Formula, Space group, Method, Mass density [g/cc], Average nearest-neighbor distance [Å], Lattice parameter a [Å], Unit-cell edge length c [Å], Mg–neighbour distance averaged over the 4 closest atoms [Å]
CdMg5Se6, P3m1, DFT (LDA), 3.824, 2.549, 4.186, 20.25, 2.546